DFT results

Formula & Case & Functional & Remark & Isotropic component of the boron-11 hyperfine interaction [MHz] & Dipolar hyperfine coupling T of ¹¹B (A∥ = a_iso + 2T) [MHz] \\
\hline
cubic BN & carbon-vacancy pair (C_N–V_B), charge 0, spin 1, about C3v symmetry, nucleus: B with 4 N at 1.53 to 1.58 Å, 1.53 Å from the atom with the most spin, mean of 6 alike & r²SCAN on HSE06 geometries & in a test radical the isotropic part was over 25% off the all-electron value & -9.03 & 1.37 \\